First-principles data

conversion of the ring species cyclo[CCH₂CH₂CHCHCH₂CH₂CH]* to cyclo[CCH₂CH₂CHCCH₂CH₂CH]* with release of H* onto Ir(111) by RPBE//rev-vdW-DF2 (remark: not checked against measurements) → energy of reaction with all species adsorbed separately -0.28 eV
F-covered cubic TaN(100) at a coverage of 1.3 F atoms/nm², starting from the clean surface, surface area of 0.77 nm² per cell by r2SCAN+rVV10 (remark: the starting surface has a lower form) → mean net atomic charge (Bader) of added F with 1 Ta neighbours -0.72 e, mean bonded F-Ta interatomic distance, added F attached to 1 Ta 1.925 Å
the reaction MoHCp(CO)2* → MoCp(CO)2* + H* on Mo(110) by rev-vdW-DF2 (remark: this method missed its lab check) → ETS − EIS, with the adsorbed reactant as initial state 0.06 eV
wurtzite Al₀.₈₃Sc₀.₁₇N alloyed with Y at 12.5% of the cation sites, 0 GPa, one Al₃₄Sc₈Y₆N₄₈ quasirandom supercell, lowest of the unconstrained ferroelectric switching paths found, 48 formula units by PBEsol (remark: not checked against measurements) → ferroelectric switching energy barrier 42.2 meV per formula unit
gaseous TeHF, name: fluorohydridotellurium by ωB97X-D3(BJ) → ZPE correction 0.219 eV
In-doped Ge (Fd-3m, 3.4×10²⁰ cm⁻³, 0.781 at.% substitutional In), neutral dopants on a regular lattice, r2SCAN cell of the dopant-free crystal, SOC off, L valley used for the CBM by TASK on r2SCAN geometries (remark: the same calculation in HSE06 missed its lab check) → blue shift of the absorption edge 0.384 eV, hole conductivity effective mass 0.256 m₀, plasma energy Ep without background dielectric screening 1.36 eV
CH₂NCH(ads) → CH₂N(ads) + CH(ads) on Si-terminated t-MoSi₂(112) by rev-vdW-DF2 (remark: this method missed its lab check; the surface itself rearranges) → ETS − EIS, with the adsorbed reactant as initial state 1.46 eV
reaction MoF₄(OH)(g) + e⁻ → MoF₄⁺(g) + OH(g) + 2e⁻ by ωB97M-V//ωB97X-D3(BJ) (remark: not checked against measurements) → minimum energy thermochemically required for the reaction at 0 K 12.83 eV
adsorbed CH₂CHC on Al-terminated θ-CuAl₂(001) by rev-vdW-DF2 → net Bader charge of the adsorbate -2.35 e, ΔΦ (after minus before adsorption) at one adsorbate per 1.46 nm² -0.06 eV, highest harmonic vibrational frequency of the adsorbate 3015 cm-1
ScNi in Pm-3m, averaged over orientations, single crystal with fully diffuse surfaces by r2SCAN + a Boltzmann size-effect model (remark: not checked against measurements; its bulk resistivity comes from a calculation that missed its lab check) → resistivity of a 5 nm wide square wire at 295 K 23.1 μΩ·cm, resistivity of a 10 nm wide square wire at 295 K 15.4 μΩ·cm, resistivity of a 20 nm wide square wire at 295 K 11.6 μΩ·cm, resistivity of a 50 nm wide square wire at 295 K 9.52 μΩ·cm
a-InZnO (In:Zn = 1:3), Zn atom (bonded to 4 O and 1 H; to 5 O without the defect; 1.73 Å from the defect) at an O vacancy holding two H (charge +2; as one H on metal and a hydroxyl; the missing O was bonded to 2 In and 2 Zn; nearest metals Zn at 1.8 Å, Zn at 2.3 Å, In at 2.5 Å, In at 2.6 Å and Zn at 2.8 Å) by r2SCAN (remark: not checked against measurements; a learned potential made the glass; without the cell's charged background, about 0.2 eV higher per unit of positive charge; with the core hole its sign may differ) → ΔEB(Zn 1s, initial state) with respect to the pristine-film Zn average 0.75 eV, ΔEB(Zn 1s, initial state) with respect to the same site in the defect-free cell 0.55 eV
HfCp2Me2 adsorbed on bare α-MoO3(010), intact molecule, surface coverage 0.77 nm^-2 by r2SCAN+rVV10 (remark: partly dissociated, with a bond stretched by over 18%; the gap nearly closes, so it's sensitive to the cell and method; at best metastable, as a reacted form is lower in r2SCAN+rVV10) → surface distortion energy 3.07 eV, ΔE_def of the adsorbate 1.66 eV, adsorbate-surface interaction energy relative to the deformed fragments -6.22 eV, nonlocal dispersion contribution to the adsorption energy -0.69 eV
(2×1) Si₀.₅Ge₀.₅(100) with one chlorine atom chemisorbed on each atom of the surface dimers, etch step (*Ge)2(*SiCl)GeCl + Cl2(g) → (*Ge)2GeCl2 + *SiCl2 (Cl2 breaking the Ge-Si dimer bond), attack on the 2.47 Å bond of Ge, initial distances to Cl, Ge, Ge and Si of 2.16, 2.44, 2.45 and 2.47 Å respectively, 1.22 nm² slab cell by r2SCAN+rVV10 (remark: one random arrangement of the alloy) → r(Ge–Cl) (newly formed bond, product) 2.25 Å, r(Si–Cl) (newly formed bond, product) 2.09 Å
InGaZnO₄ with an amorphous structure, O atom (bonded to 2 In and 1 Zn; 3.45 Å from the defect) at an O vacancy holding one H (charge +1; as H on metal; the missing O was bonded to 2 Ga and 2 Zn; nearest metals Zn at 1.7 Å, Ga at 1.7 Å, Ga at 2.3 Å, Zn at 2.6 Å and Zn at 3.6 Å) by HSE06 on r2SCAN geometries (remark: such values missed their lab check; a learned potential made the glass) → ¹⁷O quadrupole coupling constant (C_Q) 4.66 MHz
vacant O site in amorphous In–Zn oxide (In:Zn = 1:1), realization no. 6 of the 162-atom cell by HSE06 + transition-state theory with r2SCAN prefactors (remark: a learned potential made the glass; not checked against measurements) → log10 D (cm²/s) at 100 °C, EF at the CBM, with trapping in charge state 0 -18.6, log10 D (cm²/s) at 200 °C, EF at the CBM, with trapping in charge state 0 -15.2, log10 D (cm²/s) at 300 °C, EF at the CBM, with trapping in charge state 0 -13.0, log10 D (cm²/s) at 400 °C, EF at the CBM, with trapping in charge state 0 -11.5
the gas-phase reaction Cd(OMe)2 → CdH(OMe) + HCHO by PBE0-D3(BJ) (remark: not checked against measurements) → reaction enthalpy ΔHr at T = 298 K 73.1 kJ mol⁻¹, reaction entropy ΔSr (298 K, 1 bar) 146 J/(mol K)